Computed values

Q: What does r2SCAN give for an O atom (bonded to 2 In, 1 Ga and 1 Zn; 3.11 Å from the defect) at an O vacancy holding one H (charge -1; as H on metal; the missing O was bonded to 1 In and 3 Ga; nearest metals Ga at 2.0 Å, Ga at 2.2 Å, Ga at 2.5 Å, In at 2.5 Å and In at 2.9 Å) in amorphous InGaZnO4 (remark: not checked against measurements; a learned potential made the glass; metals trap two of the electrons, and in HSE06 such forms are almost never as stable as charge +1; without the cell's charged background, about 0.2 eV higher per unit of positive charge; with the core hole its sign may differ)?
A: The initial-state O 1s core-level binding energy shift relative to the O average in the defect-free film is -0.32 eV and the initial-state ΔBE(O 1s) vs. the same atom without the defect is 0.05 eV.